DFT results

Calculations on Ru adatom on free-standing graphene with a divacancy having 4 edge C atoms substituted by N with r2SCAN+rVV10 (remark: not checked against measurements; leaving the opening costs more) yield a through-sheet diffusion barrier from where the atom lands of 0.02 eV.
With r2SCAN+rVV10, we obtain for Mo(CO)6 adsorbed on clean C54-TiSi₂(001) surface (surface cell area 1.57 nm²) (remark: not checked against measurements; includes a rearrangement of the surface; the adsorbed molecule has a nearly broken bond; the slab has a lower form) a molecular adsorption energy, E(surface + molecule) − E(surface) − E(molecule) of -3.13 eV.
With RPBE ΔSCF on r2SCAN+rVV10 geometries, we obtain for a Ga atom (in CH3Ga; bonded to C, and to 3 Co of the surface) of reacted GaMe3 (split into CH3Ga (on Co) and 2 × CH3 (on Co)) on bare Co(0001) (coverage 1.19 per nm²) (remark: not checked against measurements; other products may be lower) a core-level Ga 2p3/2 binding-energy shift (relative to Ga bonded to 3 C in gaseous GaMe3, after adding the adsorbate-free surface's work function) of -1.92 eV.
With ωB97M-V//ωB97X-D3(BJ), we obtain for the gas-phase dissociative ionization e⁻ + pyridine → C5H4N⁺ (SMILES [c]1ccncc1) + H + 2 e⁻ a 0 K thermochemical threshold energy of 13.20 eV.
Calculations on a pseudomorphic Pd overlayer on Pt(110) with r2SCAN+rVV10 (remark: this method missed its lab check on wetting; the slab's magnetism may be an artefact; this method wrongly makes the bulk metal magnetic) yield a layer 1 addition energy per atom, relative to the equilibrium bulk metal (negative: wets) of -0.29 eV and an energy per unit area to cover the bare substrate with one monolayer taken from the bulk metal of -0.42 J/m^2.
Calculations on an O atom (neighbours Ga at 1.81 Å (which has 4 O), In at 2.01 Å (5 O), Zn at 2.07 Å (4 O)) in non-crystalline In–Ga–Zn oxide with [In]:[Ga]:[Zn] = 2:2:1 (defect-free, melt-quenched sample 4) with r2SCAN ΔSCF (remark: not checked against measurements; a learned potential made the glass) yield a ΔE_B(O 1s) with respect to the pristine-film O average of -0.12 eV.
With PBEsol, we obtain for the (10-14) twin boundary in WC-type TaN (remark: not checked against measurements; a lower structure may exist) an interfacial energy of the grain boundary of 2.438 J/m^2.
With r2SCAN + dilute-defect thermodynamics with r2SCAN vibrations, we obtain for an Al interstitial in Al₃Li (Pm-3m) (most favourable hollow-site position identified, excluding dumbbell configurations) (remark: not checked against measurements) a lg c_d at thermal equilibrium, 400 °C, stoichiometric material, c_d per lattice site of -17.0, a base-10 logarithm of the equilibrium number of defects per lattice site at 400 °C in off-stoichiometric material with 0.2 at.% excess aluminum of -17.0 and a base-10 logarithm of the equilibrium number of defects per lattice site at 400 °C in off-stoichiometric material with 0.2 at.% excess lithium of -17.0.
Calculations on Ti incorporated on the Si sublattice in 4H-SiC (Wyckoff site 2a, coordination number 4 with C ligands, mean distance 1.88 Å, each chemical potential equal to the energy per atom of the pure element) with r2SCAN with HSE06 band edges (remark: not checked against measurements) yield a formation energy with the Fermi level at midgap of 0.91 eV and a thermodynamically stable charge state at E_F = E_VBM + E_g/2 of 0.00 e.
With r2SCAN+rVV10//rev-vdW-DF2, we obtain for the elementary step CH₃CH₂OH* → CH₃CH₂O* + H* on Ru(0001) precovered with 1.9 cyclopentadienyl groups per nm² (supercell area of 1.59 nm²) (remark: not checked against measurements) a ΔE_rxn (species adsorbed separately) of -0.74 eV.
With PBEsol, we obtain for rutile TiO2 with 2 Si for Ti in 8 formula units (one quasi-random cell, stress-free, space group Cm, the ideal rutile cell's axes a ≤ b) (remark: the same calculation in PBEsol on the r2SCAN+rVV10 structure missed its lab check) an ion-clamped dielectric constant in the a direction of 6.12, an electronic dielectric constant ε_∞ along b of 6.12 and an ε_∞ along c of 7.28.
Calculations on ZrO₂:(Sc,Ta) in the polar Pca2₁ phase, on 6.25% and 6.25% of cation sites respectively (stress-free, one Zr₂₈Sc₂Ta₂O₆₄ SQS, monodomain, 1 = long axis, 3 = polarization direction with fluorite as the nonpolar reference) with LDA (remark: not checked against measurements) yield a piezoelectric charge coefficient (d33) of -3.3 pm/V, a piezoelectric charge coefficient (d31) of -1.1 pm/V, a piezoelectric charge coefficient (d32) of -2.7 pm/V, a piezoelectric charge coefficient (d15) of -2.2 pm/V, a piezoelectric charge coefficient (d24) of 9.0 pm/V and a d33,f with in-plane substrate clamping, along c of -4.65 pm/V.